Computed values

| crystal | system | method | remark | work function [eV] |
|---|---|---|---|---|
| S2 Sn1 Zn1 | 2D slab, 180°-twisted bilayer, S-on-S stacking | TASK | doubtful | 2.52 |
| CoSe (cobalt monoselenide) | 2D slab | DFT (LDA) | - | 4.37 |
| Ga2 Mn2 Se5 | 2D slab, parallel-stacked bilayer, Se on top of Se | rVV10 | - | 4.24 |
| Ge1 Ni3 Te2 | 2D slab, 180°-twisted bilayer, Te-on-Te stacking | rVV10 | - | 4.42 |
| Mn2 S1 Se2 | 2D slab, bilayer, 180° twist, Se on top of S | rVV10 | - | 5.43 |
| As1 Co2 Te2 | 2D slab | r2SCAN+D3(BJ) | - | 4.71 |
| Ga1 Ni3 Te2 | 2D slab, bilayer, 180° twist, Te on top of Ga | rMS-RPBEl | - | 4.17 |